Calculated properties

According to PBE0-1/3, Mo2Cu2O7 [No. 2] has a bulk modulus of 63 GPa.
According to PET-OMat-S (machine-learned potential), MgHf4C2As [No. 187] has a bulk modulus of 120 GPa.
According to r2SCAN, cadmium aluminate (CdAl2O4) [No. 111] has a bulk modulus of 115 GPa.
At the SevenNet-l3i5 (machine-learned potential) level, ZnBa3P2O [No. 123] shows a bulk modulus of 38 GPa.
At the r2SCAN level, GaNiMg [No. 107] (at the lattice parameters of MgPdGa) shows a bulk modulus of 53 GPa.
At the PBEsol level, MgCsP [No. 129] shows a bulk modulus of 23 GPa.
According to PET-OMat-S (machine-learned potential), Cu6ZrY2 [No. 191] has a bulk modulus of 84 GPa.
According to MACE-MPA-0 (machine-learned potential), MoTaN2 [No. 164] has a bulk modulus of 388 GPa.
According to PET-MAD-S 1.6 (machine-learned potential), Cu2PdSc2 [No. 139] has a bulk modulus of 99 GPa.
At the PET-OMAD-S (machine-learned potential) level, Ag7Ge [Fm-3m] (on the lattice of Pd7Ge) shows a bulk modulus of 222 GPa.
According to MACE-MPA-0 (machine-learned potential), ordered Ti0.25Zr0.75Co [No. 47] has a bulk modulus of 136 GPa.
According to r2SCAN, PbCuLa3S7 [No. 173] has a bulk modulus of 49 GPa.
At the PBEsol level, ordered Cs0.75Rb0.25F [No. 229] shows a bulk modulus of 32 GPa.
At the BEEF-vdW level, LaPdAs [I41md] shows a bulk modulus of 88 GPa.
At the MACE-MPA-0 (machine-learned potential) level, Ca3LuNP2 [Immm] shows a bulk modulus of 64 GPa.
At the PET-OMat-S (machine-learned potential) level, Ni4Nb [No. 166] shows a bulk modulus of 176 GPa.
At the PET-MAD-S 1.6+D3(BJ) (machine-learned potential) level, ordered Cd0.25Hg0.75Te [No. 160] shows a bulk modulus of 41 GPa.
According to SevenNet-0 (machine-learned potential), CrPtF6 [P-1] (on the lattice of CuPtF6) (remark: doubtful) has a bulk modulus of 38 GPa.
According to r2SCAN+rVV10, CdGeTe [P3m1] has a bulk modulus of 44 GPa.
According to PET-OMat-S (machine-learned potential), K3SeO4F [No. 215] has a bulk modulus of 28 GPa.
According to MACE-MPA-0+D3(BJ) (machine-learned potential), Sn2TeS6 [P-31m] has a bulk modulus of 37 GPa.
According to SevenNet-0 (machine-learned potential), Pd4TiMg [No. 65] (remark: doubtful: it relaxed to a cell whose proportions differ from the given one's by over 8%) has a bulk modulus of 139 GPa.
According to PET-OMat-S+D3(BJ) (machine-learned potential), Li6AsBi [P-6m2] has a bulk modulus of 33 GPa.
According to PET-OMAD-S+D3(BJ) (machine-learned potential), ordered GaSb0.5P0.5 [No. 26] (at the lattice parameters of Ga2AsP) has a bulk modulus of 113 GPa.
According to r2SCAN, AlRh3La2 [No. 166] has a bulk modulus of 117 GPa.
At the HSE06 level, BaCd2 [Imma] shows a bulk modulus of 27 GPa.
At the MACE-MPA-0 (machine-learned potential) level, Ir5Al6 [Immm] shows a bulk modulus of 221 GPa.
According to r2SCAN, MnGeN2 [P63/mmc] has a bulk modulus of 192 GPa.
According to r2SCAN+D3(BJ), Sc2SSe2 [No. 160] has a bulk modulus of 39 GPa.
According to PET-OMat-S (machine-learned potential), Ba4SrSe4S [No. 71] has a bulk modulus of 37 GPa.
At the MACE-MPA-0 (machine-learned potential) level, Nb2WV2 [No. 166] shows a bulk modulus of 197 GPa.
According to PET-OMat-S (machine-learned potential), Pd6Si [No. 123] has a bulk modulus of 156 GPa.